DFT results

A film, in (110) orientation, of niobium(II) oxide (approximately 8 Å thick, with Ru on the outermost Nb sites) was studied in DFT-PBEsol, where its mean NN distance equals 2.019 angstrom and its distance between the outermost atomic planes equals 5.796 angstrom.
The (010) surface of NaLiGa8 (C2/m) (4.2 Å film) was studied in DFT-PBEsol, where its mean NN distance equals 2.608 angstrom, its z_max − z_min of the slab's atomic positions equals 2.306 angstrom and its separation of the closest pair of atoms equals 2.484 angstrom.